Computed values

r²SCAN run on NiAs-type baria finished: electrons' distance to the next band at their edge = 2.42 eV, holes' least distance to the next band, among the states near their edge = 0.00 eV, hole mass in the lightest direction = 0.74 mₑ, hole mass in the heaviest direction = 1.80 mₑ, distance from the holes' edge to the other spin's = 0.00 eV, holes' distance to the next band at their edge = 0.92 eV
r2SCAN+U+rVV10 run on Co2(SeO3)(TeO3) in R-3, No. 148 finished: formation energy = -1.14 eV/atom